According to r2SCAN, an O atom (bonded to 2 In, 1 Ga and 1 Zn; 3.96 Å from the defect) at interstitial H (charge -1; as a hydroxyl; nearest metals Ga at 2.4 Å, In at 2.6 Å, In at 2.7 Å, Ga at 2.7 Å and Ga at 2.9 Å) in InGaZnO₄ in a low-density amorphous state at 5.53 g/cm³ (remark: not checked against measurements; a learned potential made the glass; metals trap two of the electrons, and in HSE06 such forms are almost never as stable as charge +1; without the cell's charged background, about 0.2 eV higher per unit of positive charge; with the core hole its sign may differ) has an initial-state chemical shift of the O 1s binding energy from its mean in the defect-free film of 0.23 eV and an initial-state ΔBE(O 1s) vs. the same atom without the defect of -0.04 eV.